DFT results

compound & symmetry & case & method & remark & charge-state transition level (+1/-1) referenced to the VBM [eV] & charge-state transition level (+1/-1) under the CBM [eV] \\
\hline
Sr$_{2}$Sb$_{2}$O$_{2}$Se$_{3}$ & No. 12 & F atom occupying a Se lattice site, Wyckoff 4i, at 0.37 0 0.3 in direct coordinates & r2SCAN with HSE06 band edges & further charges may be stable; By its imaginary polar vibration the perfect crystal would distort at 0 K, and these numbers are for the undistorted form & 0.56 & 0.60 \\